SrRhPt (001) [Imma], top layer Sr, then 2 Rh
functional: r²SCAN
E_vac − EF: 2.56 eV

Zr2Fe [I4/mcm], (110) surface, ending in Zr over 2 Fe
functional: r²SCAN
E_vac − EF: 3.51 eV

Ba2SrB18 (100) [P4/mmm], top layer Ba2Sr, then 3 B
functional: r²SCAN
E_vac − EF: 2.35 eV

Gd4Ru6O19 (211) [I23], top layer O, then O, Ru (out of RuO), Ru and 3 O
functional: r²SCAN
E_vac − EF: 5.58 eV

Sr2Ni3CuSi2 (10-10) [P3m1], top layer half a layer of SrNi2, then 2 Si
functional: r²SCAN
E_vac − EF: 3.28 eV

inverse perovskite Ba3GeO (010) [Pnma], top layer half a layer of Ba, then BaGe
functional: r2SCAN+rVV10
E_vac − EF: 2.27 eV

HgCd2O3 (011) [Imm2], top layer Hg, then O
functional: r²SCAN
E_vac − EF: 4.81 eV

NdFe4Sb12 (100) [Im-3], top layer 4 Sb, then 4 Fe
functional: r²SCAN
E_vac − EF: 4.68 eV

MgPtAu2O4 (001) [P2/m], top layer 2 Au, then 2 O
functional: r²SCAN
E_vac − EF: 5.45 eV

TmPtAl [Pnma], (001) surface, ending in Tm over Pt
functional: r²SCAN
E_vac − EF: 3.37 eV

BaPt2P [I41/amd], (116) surface, ending in BaPtP over Pt
functional: r2SCAN+rVV10
E_vac − EF: 3.11 eV

Zr4NiP (001) [P4/mcc], top layer 4 Zr, then NiP
functional: r²SCAN
E_vac − EF: 3.88 eV

BiCu2O4 (211) [I41/a], top layer BiO, then O
functional: r²SCAN
E_vac − EF: 4.73 eV

SrMo6S8 [R-3], (10-11) surface, ending in half a plane of Sr over S
functional: r²SCAN
E_vac − EF: 3.92 eV

Ti3Zn3N (111) [Fd-3m], top layer 3 Zn (out of Zn3N), then Zn
functional: r²SCAN
E_vac − EF: 4.31 eV

La6Bi2Sb3Se (001) [C2/m], top layer Sb, then La and Se
functional: r2SCAN+rVV10
E_vac − EF: 4.31 eV

YScPt2Ga4 [Amm2], (102) surface, ending in half a plane of Sc over Y
functional: r²SCAN
E_vac − EF: 3.04 eV

PuGa2 [P6/mmm], (0001) surface, ending in Pu over 2 Ga
functional: r²SCAN
E_vac − EF: 2.65 eV

Ca2PtZn6 [P-3m1], (10-11) surface, ending in Ca over Zn
functional: r²SCAN
E_vac − EF: 2.62 eV

ThNiIn (11-21) [P-62m], top layer 2 Ni, then 2 Th
functional: r²SCAN
E_vac − EF: 3.33 eV

Sc3N2 (10-10) [P-3m1], top layer half a layer of Sc, then ScN
functional: r²SCAN
E_vac − EF: 3.39 eV

MgIr4ZnGa2 (001) [P4/mmm], top layer MgGa, then 2 Ir
functional: r²SCAN
E_vac − EF: 2.43 eV

Cu3Zn (110) [Pm-3m], top layer 2 Cu, then CuZn
functional: r²SCAN
E_vac − EF: 4.36 eV

Sc2Mg2AgAu2Zn (001) [P-4m2], top layer half a layer of AgAu, then ScMg
functional: r²SCAN
E_vac − EF: 4.05 eV

DyPd2Si2 (001) [I4/mmm], top layer half a layer of Dy, then Si
functional: r²SCAN
E_vac − EF: 2.93 eV

PrPt (110) [Cmcm], top layer Pt, then Pr
functional: r²SCAN
E_vac − EF: 3.73 eV

Sr5Si3 [I4/mcm], (001) surface, ending in Si over 2 Sr
functional: r²SCAN
E_vac − EF: 4.11 eV

LaZn5 (10-10) [P6/mmm], top layer half a layer of Zn, then LaZn
functional: r²SCAN
E_vac − EF: 3.67 eV

Sc4In2O [I4/mmm], (103) surface, ending in In over 3 Sc
functional: r²SCAN
E_vac − EF: 3.94 eV

Y10Sn3Sb3 (0001) [P-62m], top layer half a layer of Y, then Y3Sn3
functional: r²SCAN
E_vac − EF: 2.69 eV

NiAs-type PtPb (0001), top layer half a layer of Pt, then Pb
functional: r²SCAN
E_vac − EF: 4.22 eV

NdRh2Ge2 (001) [I4/mmm], top layer half a layer of Nd, then Ge
functional: r²SCAN
E_vac − EF: 2.35 eV